First-principles data

We ran DFT (r2SCAN) on Ba2Cu4Te4O11Cl4 in P-1 and found that its magnetic moment per atom is 0.00 Bohr magnetons per atom. When ThMnRbS₃ in Cmcm, orthorhombic is calculated with r²SCAN+rVV10, the magnetic moment per atom is 0.67 Bohr magnetons per atom.